According to r2SCAN+rVV10, the reaction Al* + 3 F* + 3 H(Me2amd)(g) → Al vacancy + Al(Me2amd)3(g) + 3 HF(g) (Me2amd = N,N'-dimethylacetamidinate) at a top Al atom (originally bonded to 5 F) on AlF3 in the amorphous phase (A = 1.39 nm² per surface cell) (remark: this method missed its lab check on which materials etch; one site of one small amorphous model) has an overall reaction energy per atom removed of 5.33 eV. According to LAK on r2SCAN geometries, a Zn atom (bonded to 4 O; 2.56 Å from the defect) at an O vacancy holding two H (charge +2; as one H on metal and a hydroxyl; the missing O was bonded to 3 In; nearest metals In at 2.1 Å, In at 2.2 Å, In at 2.9 Å, Zn at 3.5 Å and In at 3.6 Å) in amorphous indium zinc oxide with an atomic In:Zn ratio of 1:5 (remark: such values missed their lab check; a learned potential made the glass) has a quadrupole coupling C_Q of ⁶⁷Zn of 13.2 MHz. According to harmonic transition-state theory on r2SCAN+rVV10//rev-vdW-DF2, CO2* dissociation to CO* + O* on C/Mo(110) with 5.3 C atoms/nm² (lateral cell area: 1.12 nm²) (remark: the same calculation in rev-vdW-DF2 missed its lab check on clean surfaces' barriers; the surface itself rearranges; the layer rearranges into a lower form than its reference; the layer has a lower arrangement that the search missed) has a log10 of the backward rate constant in s⁻¹ (300 °C, per site at unit coverages) of -4.5. At the rev-vdW-DF2//r2SCAN+rVV10 level, SiH2I2/Si(100)-(2×1)-F (one F bonded to each dimer atom) (coverage 0.85 per nm², reacted: split into SiH2FI (with F from the surface, unbound) and I (on Si), 1 I-Si bond opened) (remark: not checked against measurements; other products may be lower) shows a reactive adsorption energy from the gas (negative if exothermic) of -0.78 eV. At the rev-vdW-DF2 level, Al(CH3)F2/RuAl(100) (Al-terminated) shows a zero-point energy change on adsorption of 0.02 eV, a net Bader charge on the adsorbate of -0.45 e, a work function change on adsorption (one adsorbate per 1.07 nm²) of 0.38 eV and a highest harmonic wavenumber of the adsorbate of 2994 cm-1. According to HSE06-D3(BJ)//r2SCAN+rVV10, the reaction Cl* + H* → HCl(g) (recombinative desorption) at neighbouring atoms of two dimers in one row (Ge-Cl and Ge-H) on otherwise clean Ge(001)-2×1 with one Sn atom as the first atom's dimer partner (lateral cell area of 2.56 nm²) (remark: not checked against measurements) has a reaction energy (to the separated products) of 1.75 eV, a reaction energy (to the adsorbed products, before desorption) of 1.35 eV and a desorption energy of the gaseous product of 0.40 eV. According to r2SCAN meta-GGA, a Zn atom (bonded to 4 O; 3.50 Å from the defect) at an O vacancy holding one H (charge -1; as H on metal; the missing O was bonded to 2 In and 2 Zn; nearest metals In at 1.6 Å, In at 1.9 Å, In at 2.5 Å, Zn at 2.5 Å and Zn at 2.8 Å) in amorphous In-Ga-Zn oxide (In:Ga:Zn = 5:1:6) (remark: not checked against measurements; a learned potential made the glass; it may ionize in a larger cell; metals trap two of the electrons, and in HSE06 such forms are almost never as stable as charge +1; includes a lasting rearrangement of the glass; without the cell's charged background, about 0.2 eV higher per unit of positive charge; with the core hole its sign may differ) has an initial-state Zn 1s binding-energy shift (relative to its element's mean in the defect-free film) of -0.17 eV and an initial-state Zn 1s binding-energy shift (relative to the same atom without the defect) of 0.02 eV. According to rev-vdW-DF2//r2SCAN+rVV10, the reaction ZnI* + F* → Zn vacancy + ZnFI(g) at a top Zn atom (originally bonded to 4 F and 1 O) on fluorinated w-ZnO(10-10) (11.9 F/nm²) (A = 1.34 nm² per surface cell) (remark: not checked against measurements; the surface is metastable, as it has a lower form) has a desorption energy of the etch product of 2.18 eV. According to DD-RSH-CAM, an I(Se) center in AsGeSe in No. 52 (remark: this method missed its lab check) has a transition level above valence band (+1/-1) of 1.73 eV and a transition level below conduction band (+1/-1) of 0.76 eV. According to r2SCAN+rVV10, the Pt(111)/w-Al0.67Sc0.33N(0001)/Pt(111) capacitor in short circuit (8 cation planes thick, ordered alloy with zigzag chains of the rarer cation, fcc Pt strained to fit the film, abrupt single-domain model, with Mg in place of all the outermost cations at its top interface, polarized away from the top interface, at the interface that the polarization points away from) (remark: not checked against measurements) has an areal density of contacts from the film's N to the electrode's Pt of 25.3 per nm², a shortest length of contacts from the film's N to the electrode's Pt of 2.05 Å, a mean length of contacts from the film's N to the electrode's Pt of 2.10 Å, an areal density of contacts from the film's Mg to the electrode's Pt of 21.7 per nm², a shortest length of contacts from the film's Mg to the electrode's Pt of 2.65 Å and a mean length of contacts from the film's Mg to the electrode's Pt of 2.93 Å. According to RPBE//PBE0-D3(BJ), the gas-phase reaction CH3CCCCH → CH2CCCCH + H has a reaction enthalpy at 298 K of 327.5 kJ/mol. At the CCSD(T)//ωB97X-D3(BJ) level, gaseous CH2F2 (name: difluoromethane) shows a vertical ionization energy of 13.50 eV and an adiabatic ionization energy of 12.70 eV. At the HSE06 hybrid DFT level, an N vacancy near the interface of pseudomorphic Al0.5Ga0.5N on GaN(0001) (1.0 Å into the Al0.5Ga0.5N from interface 1, the Ga face, (0001), of GaN against Al0.5Ga0.5N, at a site bonded to 1 Al + 3 Ga) (remark: one site in one model; one charge is only metastable; this method missed its lab check) shows a vertical level above valence band of GaN (charge 0 to -1) of 4.00 eV, a relaxation energy after the vertical transition (charge 0 to -1) of 0.70 eV, a vertical level above valence band of GaN (charge -1 to 0) of 2.54 eV, a relaxation energy after the vertical transition (charge -1 to 0) of 0.76 eV and a mass-weighted displacement ΔQ between the charge states (0/-1) of 2.7 amu^½ Å. According to PBE0-D3(BJ)//ωB97X-D3(BJ), the gas-phase ion-pair formation e⁻ + BCl(NH3) → B(NH3)⁺ + Cl⁻ + e⁻ (remark: not checked against measurements) has a thermochemical threshold energy at 0 K of 7.45 eV. According to PBE0-D3(BJ)//ωB97X-D3(BJ), the gas-phase dissociative ionization e⁻ + Ir(hfac)(CO)2 → Ir(hfac)(CO) + CO⁺ + 2 e⁻ (hfac: hexafluoroacetylacetonato) (remark: not checked against measurements) has a thermochemical threshold energy at 0 K of 17.10 eV. At the r2SCAN meta-GGA level, a periodically ordered alloy containing 1 Sn_Ge per 2 Ge lattice sites in germanium in No. 227 (GeSn (F-43m), uncharged cell, pure shear stress on (111) along [11-2], other stresses zero) shows a true shear stress (at 1.4% shear strain) of 0.41 GPa, a true shear stress (at 3.5% shear strain) of 0.99 GPa, a true shear stress (at 7% shear strain) of 1.85 GPa, a true shear stress (at 10.5% shear strain) of 2.57 GPa, a true shear stress (at 14% shear strain) of 3.15 GPa and a true shear stress (at 17.5% shear strain) of 3.60 GPa.